Simulation summary

r2SCAN+rVV10 gives bis(ethylcyclopentadienyl)ruthenium adsorbed on a full inhibitor layer of imidazole (bound by imidazole → C3H3N2* + ½ H2; 3.9 per nm²), less one molecule per cell, on bare TiN(100) (1.78 nm² cell) (remark: not checked against measurements; the inhibitors move aside, over an unknown barrier) an E_ads of the molecule (negative = bound) of -1.40 eV.
r2SCAN+rVV10 predicts that HfCl4 adsorbed on a full inhibitor layer of (dimethylamino)trimethylsilane (bound by SiMe3(NMe2) → SiC5H14N* + ½ H2; 1.9 per nm²), less one molecule per cell, on bare Ir(111) (1.59 nm² cell) (remark: not checked against measurements) has an E_ads of the molecule (negative = bound) of -2.57 eV.